Calculated properties

Crystal & Space group & Case & Functional & Remark & Surface energy σ [J m⁻²] & observed \\
\hline
Li2TiO3 & Immm & (010) surface, 7.9 Å film & PBEsol+U & doubtful: it includes the strain energy of another functional's geometry & 0.73 & - \\
NiAl7(11-20) surface & P-6m2, no. 187 & 7.1 Å film & EAM (force field) & - & 1.13 & - \\
Ti3CrN4(010) surface & C2/m, no. 12 & 5.9 Å film & DFT (r2SCAN) & doubtful: it includes the strain energy of another functional's geometry & 2.76 & - \\
alpha-quartz silica(0001) surface & P3_221, no. 154 & 10.9 Å film & DFT-PBEsol & - & 2.38 & SiO2 (quartz, P3121): mean surface energy 0.78 J/m² (powder) \\
Mg2Si & Fm-3m & (111) surface, 11.0 Å film & DFT-PBE & doubtful: it includes the strain energy of another functional's geometry & 0.61 & - \\
h-BN-type magnesium oxide(0001) surface & - & 8.5 Å film & rigid-ion Morse (force field) & - & 0.88 & MgO (Fm-3m): surface energy 1.2 J/m² (298 K) \\
PbSnTe2(010) surface & C2/m, no. 12 & 11.5 Å film & MACE-MPA-0 (machine-learned potential) & - & 0.28 & - \\
rock-salt ScN & Fm-3m & (110) surface, 14.2 Å film & RPBE & doubtful: it includes the strain energy of another functional's geometry & 2.49 & - \\
SnGeSb2Te5(010) surface & Cm, no. 8 & 9.2 Å film & MACE-MPA-0 (machine-learned potential) & - & 0.16 & - \\
hcp Co & P63/mmc & (0001) surface, 10.1 Å film & DFT (r2SCAN) & - & 2.28 & Co (β (HCP), P63/mmc): mean surface energy 2.1 J/m² \\
InGaAlP3(010) surface & Imm2, no. 44 & 4.0 Å film & DFT-PBEsol & doubtful: it includes the strain energy of another functional's geometry & 0.68 & - \\
wurtzite zinc selenide(10-10) surface & P6_3mc, no. 186 & 6.9 Å film & DFT (LDA) & - & 0.46 & ZnSe (F-43m): surface energy 0.6 J/m² ((110) face, fracture energy, fracture experiments) \\